Calculated properties

| compound | symmetry | case | expt. | theory | remark | result |
|---|---|---|---|---|---|---|
| chalcopyrite copper aluminum sulfide | - | (110) slab, film thickness 9.4 Å | bulk CuAlS2 (chalcopyrite, I-42d): band gap 3.5 eV (direct) | hybrid DFT (HSE06) | - | calculated electronic band gap 2.58 eV |
| NiMoP | P-62m, #189 | neutral vacant phosphorus site (3-fold site), pure-element reservoirs, 27-atom supercell | - | PET-OMAD-S (machine-learned potential) | - | defect formation energy 3.19 eV |
| Sn2CdAu | P-3m1, #164 | lead atom occupying a cadmium lattice site, site fraction 1/9 | - | DFT (PBEsol) | - | near-Fermi-level density of states (DOS, window half-width ≈ 0.4 eV) 0.364 states/eV per atom |
| ordered Si0.5Ge0.25Sn0.25 | Cm, #8 | neutral vacant germanium site (next to 2 Ge and 2 Si), pure-element reservoirs, 36-atom supercell | - | DFT (PBE) | - | defect formation energy 2.59 eV |
| NiTeSe | P3m1, #156 | (11-20) slab, film thickness 3.7 Å | - | DFT-LDA | - | VBM depth below vacuum 4.60 eV |
| ordered In0.2Ga0.4Al0.4As | Cm, #8 | (010) slab, film thickness 8.2 Å | - | DFT (r2SCAN) | - | VBM depth below vacuum 5.41 eV |
| C (carbon) | R-3m, #166 | two-dimensional crystal, 2 monolayers | - | optB86b-vdW | - | cleavage energy E_cl 0.44 J m⁻² |
| MoZrS3Te | P3m1, #156 | - | - | PW91 | doubtful | near-Fermi-level density of states (DOS, window half-width ≈ 0.4 eV) 0.466 states/eV per atom |